Computed values

r2SCAN+rVV10 gives monoclinic C₁₃H₉ClN₂O₂ in P2₁ an effective mass of electrons of 7.60 m_e.
r2SCAN+U+rVV10 gives trigonal cesium copper vanadium chloride Cs₂CuVCl₆ in P3̄m1 an effective mass of electrons of 2.50 m_e.
r2SCAN+rVV10 predicts that trigonal cadmium zinc selenide CdZnSe₂ in P3m1 has an effective mass of electrons of 0.12 m_e.
r2SCAN predicts that orthorhombic barium titanium niobium oxide BaTi₃Nb₄O₁₇ in Cmcm has an effective mass of electrons of 1.90 m_e.